DFT results

Q: What does transition-state theory on ωB97M-V//r2SCAN+rVV10 give for H2 adsorbed on a full inhibitor layer of HCOOH (bound by HCOOH + OH* → CHO2* + H2O; 1.4 per nm²) on methylated amorphous SiO2 (a model of SiOCH), with 2.8 Si-CH3 and 1.4 OH per nm² (1.45 nm² cell) (remark: r2SCAN+rVV10 missed its lab check on layers' densities and losses; one patch of a glass that a learned potential made; the slab may have a lower form)?
A: The activation energy of non-dissociative desorption at 250 °C (Arrhenius) is 0.00 eV, the lg(k_des/s⁻¹), molecular desorption, T = 150 °C is 12.0, the lg(k_des/s⁻¹), molecular desorption, T = 250 °C is 12.1, the lg(k_des/s⁻¹), molecular desorption, T = 350 °C is 12.1 and the lg(k_des/s⁻¹), molecular desorption, T = 450 °C is 12.0.

Task: estimate the transition-state theory on optB88-vdW//r2SCAN+rVV10 result for RuO4 adsorbed on a full inhibitor layer of isopropanol (bound by iPrOH → C3H7O* + ½ H2; 3.8 per nm²), less one molecule per cell, on clean (0001) facet of Ru (slab cell with a surface area of 1.57 nm²) (remark: not checked against measurements; with estimated vibrations).
Answer: activation energy of non-dissociative desorption at 250 °C (Arrhenius) 4.23 eV, lg(k_des/s⁻¹), molecular desorption, T = 150 °C -32.7, lg(k_des/s⁻¹), molecular desorption, T = 250 °C -23.1 and lg(k_des/s⁻¹), molecular desorption, T = 350 °C -16.5

Task: estimate the transition-state theory on r2SCAN+rVV10 result for HfCl4 adsorbed on a full inhibitor layer of HCOOH (bound by HCOOH → CHO2* + ½ H2; 7.4 per nm²) on clean (110) facet of W (slab cell with a surface area of 1.48 nm²) (remark: not checked against measurements; with estimated vibrations).
Answer: activation energy of non-dissociative desorption at 250 °C (Arrhenius) 1.58 eV, log10 of the frequency factor for molecular desorption in s⁻¹ at 250 °C 18.3, lg(k_des/s⁻¹), molecular desorption, T = 150 °C -0.5, lg(k_des/s⁻¹), molecular desorption, T = 250 °C 3.1 and lg(k_des/s⁻¹), molecular desorption, T = 350 °C 5.5

Task: estimate the transition-state theory on optB88-vdW//r2SCAN+rVV10 result for bis(ethylcyclopentadienyl)ruthenium adsorbed on a full inhibitor layer of dichlorodimethylsilane (bound by SiMe2Cl2 + H* → SiC2H6Cl* + HCl; 2.6 per nm²), less one molecule per cell, on amorphous Si3N4 with 4.3 NH2 and 4.3 NH per nm² (1.16 nm² cell) (remark: not checked against measurements; one patch of a glass that a learned potential made; the slab has a lower form; with estimated vibrations).
Answer: activation energy of non-dissociative desorption at 250 °C (Arrhenius) 1.03 eV, lg(k_des/s⁻¹), molecular desorption, T = 150 °C 6.0, lg(k_des/s⁻¹), molecular desorption, T = 250 °C 8.3 and lg(k_des/s⁻¹), molecular desorption, T = 350 °C 9.9